Calculations on the point defect Ti(Sc) (site 2 of 2) in tetragonal Al2InSc2N5 (space group No. 107) (1 in 10) with HSE06 (remark: doubtful) yield a net spin magnetisation per cell of 0.000 μB and a largest local magnetic moment (spin contribution) of 0.000 μB.
Calculations on the point defect Cr(Hf) in cubic hafnium(IV) nitride (space group No. 220) (1 in 12) with TM yield a net spin magnetisation per cell of 2 μB and a largest local magnetic moment (spin contribution) of 1.999 μB.
Calculations on the point defect Au(Ti) in ramsdellite titania (1 in 8) with PBEsol+U yield a net spin magnetisation per cell of 1 μB and a largest local magnetic moment (spin contribution) of 0.344 μB.
With LDA, we obtain for the point defect Sn(Ru) in rhombohedral RuBiF6 (space group No. 148) (1 in 4) a net spin magnetisation per cell of 2 μB and a largest local magnetic moment (spin contribution) of 0.554 μB.
With OFR2, we obtain for a neutral H interstitial in α-SnF2 (space group C2/c) (48-atom cell) a net spin magnetisation per cell of 0.990 μB and a largest local magnetic moment (spin contribution) of 0.224 μB.
With r2SCAN, we obtain for the point defect V(Co)^{×} in trigonal CoNbTe2 (space group No. 156) (36-atom cell) a net spin magnetisation per cell of 0.998 μB and a largest local magnetic moment (spin contribution) of 0.125 μB.
With TASK, we obtain for Ge substituting for Sb in Sr4PSbI2 (space group P2/m) (1 in 4) a net spin magnetisation per cell of 0.969 μB and a largest local magnetic moment (spin contribution) of 0.335 μB.
With BEEF-vdW, we obtain for the point defect Mg(Ta) in beta-TaNO (space group No. 14) (1 in 8) a net spin magnetisation per cell of 0.999 μB and a largest local magnetic moment (spin contribution) of 0.305 μB.
With r2SCAN, we obtain for the point defect Co(Ga) in zinc-blende gallium(III) nitride (1 in 16) a net spin magnetisation per cell of 4 μB and a largest local magnetic moment (spin contribution) of 2.731 μB.
With rMS-RPBEl, we obtain for a neutral Ni-on-Pd antisite in Sr6PdNi (space group P-31c) (32-atom cell) (remark: doubtful) a net spin magnetisation per cell of 0.445 μB and a largest local magnetic moment (spin contribution) of 0.009 μB.
Calculations on the point defect V(Zn)^{×} (site 3 of 6) in rhombohedral Zn6MgO7 (space group No. 160) (42-atom cell) with PBEsol (remark: doubtful: the moment doesn't fit the electron count, so bands are partly filled on this k-mesh) yield a net spin magnetisation per cell of 1.756 μB and a largest local magnetic moment (spin contribution) of 0.340 μB.
With MS0, we obtain for the point defect Ga(Zn) in rhombohedral PtZnSr3O6 (space group No. 167) (1 in 4) a net spin magnetisation per cell of 1 μB and a largest local magnetic moment (spin contribution) of 0.243 μB.
Calculations on the point defect V(Bi)^{×} in rhombohedral AlFeBi2O6 (space group No. 148) (40-atom cell) with MVS (remark: not the ground state; doubtful: the moment doesn't fit the electron count, so bands are partly filled on this k-mesh) yield a net spin magnetisation per cell of 17.14 μB and a largest local magnetic moment (spin contribution) of 4.072 μB.
Calculations on the point defect Be(O) (site 1 of 2) in rhombohedral Ni4BaO8 (space group No. 166) (1 in 16) with HSE06 yield a net spin magnetisation per cell of 6.676 μB and a largest local magnetic moment (spin contribution) of 1.715 μB.
With r2SCAN+rVV10, we obtain for the point defect Ge(As) in tetragonal MgNaAsO4 (space group No. 82) (1 in 5) a net spin magnetisation per cell of 1 μB and a largest local magnetic moment (spin contribution) of 0.218 μB.
Calculations on the point defect Re(Hg) in stannite-type SnHgCu2Te4 (1 in 4) with PBEsol (remark: doubtful: the moment doesn't fit the electron count, so bands are partly filled on this k-mesh) yield a net spin magnetisation per cell of 0.614 μB and a largest local magnetic moment (spin contribution) of 0.319 μB.
With PBEsol, we obtain for the point defect V(Fe)^{×} (site 1 of 3) in rhombohedral AlFe3N4 (space group No. 160) (32-atom cell) (remark: doubtful) a net spin magnetisation per cell of 0.001 μB.
With PBEsol, we obtain for the point defect Bi(Ge) in tetragonal Ag2BeGeS4 (space group No. 82) (1 in 4) (remark: doubtful: the moment doesn't fit the electron count, so bands are partly filled on this k-mesh) a net spin magnetisation per cell of 0.781 μB and a largest local magnetic moment (spin contribution) of 0.087 μB.
Calculations on the point defect Sb(Si) in rhombohedral Zr2Ge3SiN8 (space group No. 160) (1 in 4) with Hartree-Fock yield a net spin magnetisation per cell of 1 μB and a largest local magnetic moment (spin contribution) of 0.500 μB.
Calculations on the point defect Sb(S) in orthorhombic Co2Na5S4Br (space group No. 44) (1 in 12) with r2SCAN yield a net spin magnetisation per cell of 1 μB and a largest local magnetic moment (spin contribution) of 2.326 μB.
With PBEsol, we obtain for the point defect P(Se) in orthorhombic PdFr2Se2 (space group No. 71) (1 in 14) a net spin magnetisation per cell of 1 μB and a largest local magnetic moment (spin contribution) of 0.283 μB.
Calculations on Ge substituting for B in H4CuBO4Cl (space group P4/n) (1 in 4) with r2SCAN yield a net spin magnetisation per cell of 3 μB and a largest local magnetic moment (spin contribution) of 0.592 μB.
With r2SCAN, we obtain for the point defect Mn(Mg) in orthorhombic VMgO3 (space group No. 63) (1 in 6) a net spin magnetisation per cell of 11 μB and a largest local magnetic moment (spin contribution) of 4.082 μB.
With PBEsol, we obtain for the point defect N(O) (site 7 of 8) in triclinic W2CuLaO8 (space group No. 2) (1 in 16) a net spin magnetisation per cell of 1 μB and a largest local magnetic moment (spin contribution) of 0.274 μB.
With TASK, we obtain for the point defect Sn(i)^{×} in rhombohedral HfSn2SiO6 (space group No. 146) (40-atom cell) (remark: doubtful) a net spin magnetisation per cell of 2 μB.
With LDA, we obtain for the point defect V(Br)^{×} (next to 1 Sc) in rhombohedral ScNa2KBr6 (space group No. 146) (40-atom cell) a net spin magnetisation per cell of 0.999 μB and a largest local magnetic moment (spin contribution) of 0.310 μB.
With PBEsol, we obtain for the point defect Al(Ni)^{×} in D019 trinickel aluminide (24-atom cell) (remark: doubtful) a net spin magnetisation per cell of 0.000 μB.
Calculations on Co substituting for Cu in La2CuO4 (space group Cmce) (1 in 4) with HSE06 yield a net spin magnetisation per cell of 2 μB and a largest local magnetic moment (spin contribution) of 2.573 μB.
Calculations on P substituting for O (2-fold site) in LiNbO3 (space group Pm) (1 in 18) with N12 yield a net spin magnetisation per cell of 1.001 μB and a largest local magnetic moment (spin contribution) of 0.324 μB.
With MS0, we obtain for Bi substituting for Al in V3Al (space group Pm-3n) (1 in 8) (remark: doubtful) a net spin magnetisation per cell of 10.68 μB.
With r2SCAN+rVV10, we obtain for the point defect S(I) (site 1 of 2) in triclinic FeCuBr2I2 (space group No. 1) (1 in 8) a net spin magnetisation per cell of 1 μB and a largest local magnetic moment (spin contribution) of 3.745 μB.
With HSE06, we obtain for the point defect Rh(Co) in cubic CoIr7 (space group No. 225) (1 in 4) (remark: doubtful) a net spin magnetisation per cell of 9.224 μB.